Crystal  Space group  Case  Theory  Remark  Result
Ag5In2Sn2(010) slab  P-1, triclinic  20.3-Å-thick slab  HISS  -  DOS within ~0.2 eV of E_F 0.307 states/eV per atom
Ni4ZnAl  C2/m  (100) surface, 15.3 Å film  GAM  -  DOS within ~0.2 eV of E_F 0.865 states/eV per atom
V3Se4  C2/m, monoclinic  -  GGA-PBEsol  not the ground state  DOS within ~0.2 eV of E_F 0.536 states/eV per atom; DOS spin polarization near E_F 9.54 %; largest local spin magnetic moment μ_spin 1.615 μ_B
BaIr2BAs  I4mm, tetragonal  -  MS-PBEl  -  DOS within ~0.2 eV of E_F 0.284 states/eV per atom
Zr2WVC4(11-20) slab  R3m, rhombohedral  4.7-Å-thick slab  GGA-PBEsol  -  DOS within ~0.2 eV of E_F 0.543 states/eV per atom
ordered Ta0.8Nb0.2Mo(110) slab  P4/mmm, tetragonal  9.0-Å-thick slab  vdW-DF2  doubtful  DOS within ~0.2 eV of E_F 0.818 states/eV per atom
Ag2Cu3(100) slab  P4/nmm, tetragonal  11.5-Å-thick slab  GGA-PBEsol  doubtful  DOS within ~0.2 eV of E_F 0.277 states/eV per atom
CuIn(10-10) slab  P6/mmm, hexagonal  6.1-Å-thick slab  WC  doubtful  DOS within ~0.2 eV of E_F 0.439 states/eV per atom
HfTaC2(001) slab  P4/nmm, tetragonal  9.0-Å-thick slab  r2SCAN+SOC  -  DOS within ~0.2 eV of E_F 0.260 states/eV per atom
Ti4Al  Imma, orthorhombic  -  r²SCAN  -  DOS within ~0.2 eV of E_F 1.114 states/eV per atom
Zr5Mo  P4/mmm  -  v2-sregTM  -  DOS within ~0.2 eV of E_F 1.585 states/eV per atom
Sc2WBiO8(010) slab  Cmmm, orthorhombic  10.3-Å-thick slab  r²SCAN  -  DOS within ~0.2 eV of E_F 0.115 states/eV per atom
CaAg2TeSe4(110) slab  Imma, orthorhombic  14.1-Å-thick slab  r²SCAN  -  DOS within ~0.2 eV of E_F 0.150 states/eV per atom
CaLaSi2  Cmcm  (001) surface, 13.1 Å film  HSE  -  DOS within ~0.2 eV of E_F 0.355 states/eV per atom
AgCu4  P4/nmm  -  r²SCAN  doubtful: it relaxed to a cell whose proportions differ from the given one's by over 8%  DOS within ~0.2 eV of E_F 0.295 states/eV per atom
ZrAg2In(110) slab  P4mm, tetragonal  4.5-Å-thick slab  DFT-LDA  -  DOS within ~0.2 eV of E_F 0.954 states/eV per atom